First-principles data

crystal	space group	system	method	remark	result
cubic La₂SrO₄	Fd3̄m	hafnium-for-lanthanum substitution, 1 out of 8	PBEsol	-	ΔE_sub 0.74 eV
GaZn₂Y₃	-	slab cut parallel to the (110) plane, roughly 8 Å in thickness, outermost Ga sites occupied by Al	PBEsol	-	WF 3.73 eV
orthorhombic Ir₆NbTi₅	Immm	neutral nitrogen interstitial, simulation box of 24 atoms	MVS	doubtful: the average over energy may be far from the value at the Fermi level itself, and can even change the other way	N(E) within ~0.4 eV of EF 0.471 states/eV per atom
monoclinic Nb₂PtS₄Se₂	C2/m	-	HSEsol	-	calculated E_gap 0.00 eV